First-principles data

1. SnZr3La2Si3 (P21): r²SCAN bulk modulus 95 GPa